First-principles data

Q: What does r2SCAN meta-GGA give for an O atom (bonded to 1 Ga and 3 Zn; 3.97 Å from the defect) at interstitial H (charge -1; as H on metal; nearest metals Zn at 1.8 Å, In at 1.9 Å, Zn at 2.5 Å, In at 3.4 Å and Zn at 3.5 Å) in amorphous InGaZnO$_{4}$ generated with a cooling rate of 3 K/ps (remark: not checked against measurements; a learned potential made the glass; usually not the lowest form at this charge; includes a lasting rearrangement of the glass; without the cell's charged background, about 0.2 eV higher per unit of positive charge; with the core hole its sign may differ)?
A: The O 1s binding energy shift in the initial-state approximation, relative to the O mean in the pristine film is -0.36 eV and the O 1s binding energy shift in the initial-state approximation, relative to the same atom without the defect is 0.04 eV.